Calculated properties

Within DFT (r2SCAN), LiO6SbSc2 (R3) is found to have an electron effective mass in the ab plane of 0.87 m₀ and a conduction-band effective mass along c of 0.77 m₀.
Within DFT (r2SCAN), tetragonal HfO2 is found to have an electron effective mass in the ab plane of 0.87 m₀ and a conduction-band effective mass along c of 1.2 m₀.
Cs2F6V (Cmcm) was studied in r2SCAN+U, where its electron effective mass along [100] equals 30 m₀.
Within DFT (r2SCAN), CCs2O3 (P63/mmc) is found to have an electron effective mass in the ab plane of 0.63 m₀ and a conduction-band effective mass along c of 0.39 m₀.